r2SCAN run on Pt26Sc5Te10 (No. 79) finished: density = 13.06 g/cm³, energy above competing phases = 16 meV/atom, cohesive energy = 5.38 eV/atom, states at Fermi level = 0.43 per eV per atom